According to r2SCAN+rVV10, the reaction Al-O-H* + InMe3 → Al-O-InMe2* + CH4 (next cycle's ligand exchange; following O-H* + AlMe3 → O-AlMe2* + CH4 and then O-AlMe2* + H2O → O-AlMe(OH)* + CH4 and then O-AlMe(OH)* + H2O → O-Al(OH)2* + CH4; the grafted Al is bonded to one O and one OH of the surface) on low-cristobalite SiO2(101) carrying 4.9 single (Q³) SiOH groups per 100 Å² (1.63 nm² supercell) (remark: the reference surface relaxed to a lower form; the starting fragment isn't quite the equation's) has a highest occupied level of the slab (before the step, relative to vacuum) of -7.57 eV, a lowest unoccupied level of the slab (before the step, relative to vacuum) of -1.36 eV and a change in the cell's outward dipole (at the transition state, from the surface before the step) of 0.19 e Å.